{"formula": "breakdown of TiH(NH2)F already adsorbed on N/Ti-terminated TiN(100) into TiHF* and NH2*", "xc": "harmonic transition-state theory on rev-vdW-DF2", "remark": "this method missed its lab check on barriers", "log10(k1/s⁻¹), forward step, T = 200 °C": -4.2, "log10(k1/s⁻¹), forward step, T = 300 °C": -1.2, "log10(k1/s⁻¹), forward step, T = 400 °C": 0.8, "log10(k_rev/s⁻¹) at 300 °C, per site at unit coverages": 10.7}
{"formula": "clean Cu(111)", "case": "reaction RuO4 → RuO3* + O* at a full inhibitor layer of 1-hexyne (bound by BuCCH → C6H9* + ½ H2; 6.1 per nm²), A = 1.48 nm² per cell", "xc": "optB88-vdW//r2SCAN+rVV10", "remark": "not checked against measurements; from a constrained structure, not a true saddle; the inhibitors move aside, over an unknown barrier; the top may be a constrained point on the way into the layer", "TS energy relative to separated reactants [eV]": 0.32, "ΔETS = ETS(with inhibitor) − ETS(without inhibitor), best site on each surface [eV]": 2.22}
{"formula": "N-substituted O site in an a-Al2O3 stack with W(110) electrodes on both sides and 6.2 more O per square nanometre", "case": "in amorphous Al2O3, 8.8 Å from the outermost electrode layer at interface 1, site with 3 Al nearest neighbours, areal density 8.8×10¹³ cm⁻²", "xc": "LAK", "remark": "one site in one model; includes another atom's leaving its site; unstable Bader basins", "electron transfer to the electrode from the defect (QTAIM/Bader), number of electrons": -0.50, "net atomic charge of N from Bader analysis [e]": -2.48}
{"formula": "amorphous Ga-Zn-O with Ga:Zn = 5:1", "case": "Ga atom (neighbours O at 1.83, 1.86, 1.87 and 1.90 Å; nearest metal Ga at 2.97 Å; 4.62 Å from the defect) at an O vacancy holding one H (charge 0; as H on metal; the missing O was bonded to 3 Ga; nearest metals Ga at 1.7 Å, Ga at 1.8 Å, Ga at 2.0 Å, Ga at 3.2 Å and Ga at 3.5 Å)", "xc": "HSE06 on r2SCAN geometries", "remark": "not checked against measurements; a learned potential made the glass; this method's Ga and In couplings were 30 to 70% too small in two measured radicals; the isotropic part lacks core polarization; this form is never the stable one in HSE06", "isotropic hyperfine coupling a_iso of gallium-69 [MHz]": 114, "principal ⁶⁹Ga hyperfine coupling constant of smallest magnitude [MHz]": 110, "intermediate-magnitude ⁶⁹Ga A-tensor principal component [MHz]": 110, "principal ⁶⁹Ga HFCC (largest in magnitude) [MHz]": 122}